According to r²SCAN+rVV10, OTeZr [P4/nmm] has a single-crystal elastic constant C11 of 217 GPa, a single-crystal elastic constant C12 of 63.1 GPa, a single-crystal elastic constant C13 of 13.8 GPa, a single-crystal elastic constant C33 of 44.7 GPa, a single-crystal elastic constant C44 of 18.7 GPa and a single-crystal elastic constant C66 of 63.2 GPa.